First-principles data

Compound, Symmetry, System, Theory, Remark, Result
Mn at the coincidence interface of Ru(0001) with Ti(0001), -, "one solute atom per 1.01 nm², matched at 16:13 surface cells, rotated by 13.9°, Ti strained by 2.2% and 2.2%", r2SCAN, "this method missed its lab check; an idealized interface, with no sites tried inside the Ti; the conductor would break within itself first", "Δ(2γ_int) per solute atom in the Rice-Wang model, solute on the Ti fracture surface (negative = embrittling) 0.60 eV; work of separation with solute minus that without, per area (solute on the Ti side of the fracture) 0.09 J m-2"
"hydrogenated amorphous silicon, with 10% H (modelled as H12Si108)", -, "reaction Si-Si + HCl → Si-Cl + H-Si of one molecule with one Si-Si bond, at one 2.29 Å bond picked for a low transition state, with the attacked Si bonded to 4 Si, and the leaving Si to 4 Si at angles of 62°, 111° and 138° to the bond", r2SCAN+rVV10, a learned potential made the glass; some cells of the glass have a lower form, zero-point energy correction to the pre-reaction complex energy (relative to the free gas and the empty glass) 0.03 eV
InGaZnO4, P2/m, "N on O's site next to a vacancy of Zn, with its cations ordered, on the O site with 2 Ga + 2 Zn neighbours at a mean 1.99 Å, net spin 1 μB at charge +2 and 2 μB at charge +1, in a metastable form at charge +2", r2SCAN, the same atoms are lower as another defect; from an extrapolated curve; such values missed their lab check, "structural relaxation energy of the q = +2 state from the atomic positions of the q = +1 state 0.95 eV; Huang–Rhys factor for lattice relaxation after the charge-state change +1 → +2, evaluated in charge state +2 38"
the reaction Si2Cl6* → 2 SiCl3* on Si-terminated Mo3Si(110) precovered with 5.9 Br per nm², -, 1.35 nm² cell, RPBE//rev-vdW-DF2, "the layer rearranges into a higher form than its reference, and a lower one may exist; a lower path may have been missed; further bonds break past the saddle", apparent activation energy relative to the gas-phase reactant 4.19 eV
wurtzite gallium nitride, No. 186, "Mg_Ga-Zn_Ga pair, charge 0, spin 1, about Cs symmetry, nucleus: N with 3 Ga at 1.92 to 1.94 Å and 1 Zn at 2.01 Å, 3.22 Å from the atom with the most spin, mean of 2 alike", DD-PBE0 on HSE06 geometries, "probably depends on the cell's size; the sign means little, as η is near 1", quadrupolar coupling constant C_Q for nitrogen-14 0.34 MHz
amorphous In2O3, -, "O atom (bonded to 4 In; 3.11 Å from the defect) at an O vacancy holding two H (charge 0; as two H on metals; the missing O was bonded to 3 In; nearest metals In at 2.2 Å, In at 2.3 Å, In at 2.4 Å, In at 3.2 Å and In at 3.2 Å)", r2SCAN, such values missed their lab check; a learned potential made the glass, ¹⁷O quadrupolar coupling constant C_Q 2.39 MHz; electric field gradient asymmetry parameter 0.71
TiN(111) (1 ML NH on the next-layer N sites), -, "band of the N-H stretch of weakly hydrogen-bonded NH bonded to three Ti (4 modes per cell) at the reacting site after the step N-H* + MoO2Cl2 → N-MoO2Cl* + HCl, supercell cross-section 0.9 nm²", PBEsol, not checked against measurements; an idealized termination; the product may have lower forms, "integrated IR absorption intensity per cell, polarised along the surface normal 61 km/mol"
rock-salt magnesium oxide, -, "Al_Mg-B_Mg pair, charge +2, Cs symmetry, local vibrational mode: the highest of 4", PBEsol at r2SCAN's lattice, "its lab check passed, but had no case like this", harmonic frequency calculated in the 78-atom host supercell with one k-point 1142 cm^-1